G0W0 with spin-orbit coupling predicts that PbSiF6 (space group No. 166) has a calculated band gap of 9.04 eV.

evGW0 predicts that Sc3TiRh4SbTe3 (space group No. 215) has a calculated band gap of 1.04 eV.

HSE06 gives SrAg2SiS4 (space group No. 23) a calculated band gap of 1.69 eV. When SrAg2SiS4 (tetragonal, I-42m) is measured, the band gap is 2.08 eV.

HSEsol gives Ba4Ga2HfTeO12 (space group No. 166) a calculated band gap of 3.01 eV.

HSE06 predicts that As4S4 (space group No. 15) has a calculated band gap of 2.37 eV. In the lab, As4S4 (α-realgar, P21/c) shows a band gap of 2.4 eV.

HSE06 predicts that perovskite BaZrS3 has a calculated band gap of 1.57 eV. In experiments on BaZrS3 (Pnma), the band gap is 1.73 eV (perovskite, direct, UV-Vis and photoluminescence).

an optimally tuned hybrid with spin-orbit coupling gives AgBe2AlTe4 (space group Pmn21) a calculated band gap of 2.59 eV.

r2SCAN+D4 predicts that AsPSe3 (space group P21/c) has a calculated band gap of 1.88 eV.